Ba0.5Pb0.5ZrO3/BaZrO3 on Ba0.5Pb0.5ZrO3(001) / a dielectric-dependent hybrid with spin–orbit coupling (remark: this method failed a lab check: barrier for electrons) / electron barrier from the first layer into the second: 0.143 eV
K0.5Ag0.5NbO3/LaGa0.25Sc0.75O3 heterostructure on a (001) K0.5Ag0.5NbO3 substrate / a dielectric-dependent hybrid with spin–orbit coupling (remark: this method failed a lab check: barrier for electrons) / electron barrier from the first layer into the second: 3.259 eV
Zn0.0625Cd0.75Mg0.1875S/ZnS0.375Se0.3125Te0.3125 on GaAs(110) / HSE06 with spin–orbit coupling / electron barrier from the first layer into the second: 0.535 eV / hole barrier from the first layer into the second: -0.962 eV / theoretical first layer's gap: 2.490 eV / theoretical second layer's gap: 2.063 eV
BiLuO3/BaZr0.75Ti0.25O3 on BaZr0.75Ti0.25O3(001) / a dielectric-dependent hybrid with spin–orbit coupling (remark: this method failed a lab check: barrier for electrons) / electron barrier from the first layer into the second: -0.366 eV
β-Al0.5In0.25Ga1.25O3/β-AlGaO3 heterostructure on a (010) β-Al0.5In0.25Ga1.25O3 substrate / a dielectric-dependent hybrid with spin–orbit coupling / electron barrier from the first layer into the second: 0.832 eV / theoretical first layer's gap: 5.135 eV / theoretical second layer's gap: 6.057 eV
potassium niobate/strontium zirconate heterostructure on a (001) SrZrO3 substrate / a dielectric-dependent hybrid with spin–orbit coupling (remark: this method failed a lab check: barrier for electrons) / electron barrier from the first layer into the second: 2.446 eV
KTa0.25Nb0.75O3/potassium tantalate heterostructure on a (001) KTa0.75Nb0.25O3 substrate / a dielectric-dependent hybrid with spin–orbit coupling (remark: this method failed a lab check: barrier for electrons) / electron barrier from the first layer into the second: 0.593 eV
GaAs0.9375P0.0625/AlAs0.125P0.875 heterostructure on a (001) GaP0.8125Sb0.1875 substrate / HSE06 with spin–orbit coupling / electron barrier from the first layer into the second: -0.437 eV / hole barrier from the first layer into the second: 1.015 eV / theoretical first layer's gap: 1.455 eV / theoretical second layer's gap: 2.032 eV
InAs0.4375Sb0.5625/aluminum antimonide heterostructure on a (001) InAs0.4375Sb0.5625 substrate / HSE06 with spin–orbit coupling (remark: a layer has next to no gap) / electron barrier from the first layer into the second: 1.048 eV / hole barrier from the first layer into the second: 0.146 eV / theoretical first layer's gap: 0.014 eV / theoretical second layer's gap: 1.209 eV
In0.875Al0.125P/InAs0.125P0.875 heterostructure on a (001) InP substrate / HSE06 with spin–orbit coupling / electron barrier from the first layer into the second: -0.225 eV / hole barrier from the first layer into the second: -0.114 eV / theoretical first layer's gap: 1.573 eV / theoretical second layer's gap: 1.234 eV
In0.1875Al0.1875Ga0.625As/AlAs0.3125P0.6875 heterostructure on a (001) GaAs substrate / HSE06 with spin–orbit coupling / electron barrier from the first layer into the second: -0.208 eV / hole barrier from the first layer into the second: 0.752 eV / theoretical first layer's gap: 1.336 eV / theoretical second layer's gap: 1.880 eV
Si0.25Ge0.75/Si0.09375Ge0.8125Sn0.09375 heterostructure on a (001) Ge substrate / HSE06 with spin–orbit coupling / electron barrier from the first layer into the second: 0.061 eV / hole barrier from the first layer into the second: -0.269 eV / theoretical first layer's gap: 0.788 eV / theoretical second layer's gap: 0.580 eV
β-Al0.5Ga1.5O3/β-Al0.75In0.25GaO3 heterostructure on a (010) β-Al0.75In0.25GaO3 substrate / a dielectric-dependent hybrid with spin–orbit coupling / electron barrier from the first layer into the second: 0.047 eV / theoretical first layer's gap: 5.452 eV / theoretical second layer's gap: 5.548 eV
InP/In0.9375Al0.0625As0.375P0.625 on InP(001) / HSE06 with spin–orbit coupling / electron barrier from the first layer into the second: -0.093 eV / hole barrier from the first layer into the second: -0.205 eV / theoretical first layer's gap: 1.384 eV / theoretical second layer's gap: 1.086 eV
germanium/AlAs0.9375P0.0625 heterostructure on a (110) GaAs substrate / HSE06 with spin–orbit coupling (remark: this method failed a lab check: barrier for electrons) / electron barrier from the first layer into the second: -0.019 eV
In0.1875Al0.6875Ga0.125As0.75Sb0.25/In0.625Al0.375As heterostructure on a (001) InP substrate / HSE06 with spin–orbit coupling / electron barrier from the first layer into the second: -0.530 eV / hole barrier from the first layer into the second: 0.106 eV / theoretical first layer's gap: 1.572 eV / theoretical second layer's gap: 1.149 eV